DFT results

* wurtzite AlN (space group P63mc), Ga on Al's site next to Li on Al's site, charge -1, spin 1/2, about Cs symmetry, nucleus: N with 3 Al at 1.88 to 1.89 Å and 1 Ga at 1.97 Å, 2.97 Å from the atom with the most spin: hybrid DFT (HSE06) smallest-magnitude principal value of the ¹⁴N hyperfine tensor 0.95 MHz, principal component of A(¹⁴N) with the second-largest magnitude 1.01 MHz, principal ¹⁴N hyperfine coupling constant of largest magnitude 8.41 MHz, core spin-polarisation contribution to the ¹⁴N Fermi contact term -2.33 MHz